Within optB88-vdW//r2SCAN+rVV10, the reaction HfCl4 → HfCl3* + Cl* at a full inhibitor layer of p-toluidine (bound by toluidine → C7H8N* + ½ H2; 2.0 per nm²) on bare W(110) slab (1.48 nm² cell) (remark: not checked against measurements) is found to have a ΔE_r for forming the adsorbed products from the non-interacting reactants of -0.63 eV.
Within r2SCAN on r2SCAN+rVV10 geometries, the reaction Si-Si + H2 → Si-H + H-Si of one molecule with one Si-Si bond in hydrogenated a-SiC containing 42 atom % H (Si40C44H60 supercell) (lowest found in a search over such bonds) (remark: the same calculation in r2SCAN+rVV10 missed its lab check on reaction energies; the glass is a bond-switching model) is found to have an energy change on reaction, starting from the free gas and the gas-free glass (negative when favoured) of -0.74 eV.
Within r2SCAN+rVV10//rev-vdW-DF2, the surface reaction SiH2Br_ads → SiHBr_ads + H_ads on single-crystal Mo(321) (remark: not checked against measurements) is found to have a ΔE_rxn (species adsorbed separately) of -0.89 eV.
Within r2SCAN+rVV10, the reaction P-O + H2 → P-H + H-O of one molecule with one P-O bond in P-doped amorphous SiO2 (PSG) with eight Si atoms for every P atom (simulation cell Si32P4O74) (mean over 3 typical bonds) (remark: this method missed its lab check on reaction energies; the glass is a bond-switching model) is found to have an energy change on reaction, starting from the free gas and the gas-free glass (negative when favoured) of 0.47 eV.
the step in which adsorbed CCHCHC(CH)CHC and adsorbed O react to give adsorbed CCHCHC(C)CHC and adsorbed OH on Ru(0001) was studied in RPBE//rev-vdW-DF2 (remark: not checked against measurements), where its ΔE_rxn (species adsorbed separately) equals 0.48 eV.
Within r2SCAN+rVV10//rev-vdW-DF2, the step in which adsorbed CHCHCHCHCH and adsorbed O react to give adsorbed CHCHCHCHC and adsorbed OH on Rh(111) (remark: not checked against measurements; the slab's lower magnetic state isn't used) is found to have a ΔE_rxn (species adsorbed separately) of -0.03 eV.
Within r2SCAN+rVV10//rev-vdW-DF2, the reaction Al(N(CH3)2)Cl2* → Al(N(CH3)2)Cl* + Cl* on Al/Ir-terminated IrAl(110) (remark: this method puts whole depositions too far uphill) is found to have a ΔE_rxn (species adsorbed separately) of 0.01 eV.
the reaction H2O* + O* → 2 OH* on Ni-terminated δ-Ni2Si(100) (axes b < a < c) was studied in optB88-vdW//rev-vdW-DF2 (remark: not checked against measurements), where its ΔE_rxn (species adsorbed separately) equals -0.38 eV.
Within RPBE//r2SCAN+rVV10, the etch step *ReBr + *Br → ReBr2(g) (the Re is an adatom, and takes Br from the terrace) on Br-covered Re(0001) (3.8 Br atoms per nm² on the terrace) (1.05 nm² cell) (remark: not checked against measurements; the open-shell product is less sure) is found to have a reaction energy including product desorption of 4.61 eV, a desorption energy of the gaseous reaction product of 4.30 eV and a product desorption energy from the most stable adsorption geometry found of 4.54 eV.
Within r2SCAN+rVV10//rev-vdW-DF2, the reaction SiF3N(CH3)2* → SiF2N(CH3)2* + F* on Si-terminated C49-TiSi2(021) (axes a < c < b) (remark: not checked against measurements) is found to have a ΔE_rxn (species adsorbed separately) of -0.38 eV.
Within rev-vdW-DF2//r2SCAN+rVV10, the etch step ClF3(g) → ClF2 (on 2 Ni) + F (on 1 Ni) (ClF3 breaking its Cl-F bond) on (100)-oriented NiO with a clean surface (1.38 nm² cell) (remark: not checked against measurements; no Hubbard U) is found to have a reaction energy relative to the separated reactants of -4.09 eV.
Within rev-vdW-DF2//r2SCAN+rVV10, the etch step (*Si)2SiBr2 + F(g) → (*Si)SiBr2F + *Si• (F• breaking the Si-Si back bond; once the site has reacted with 1 Br2) on mono-Br-terminated Si(100)-(2×1) (one Br bonded to each dimer atom) (1.18 nm² cell) (remark: not checked against measurements; includes the strain of a crowded layer; its electronic state is in doubt; one ligand starts as a bridge to another atom; other bonds change too) is found to have a reaction energy relative to the separated reactants of -3.94 eV.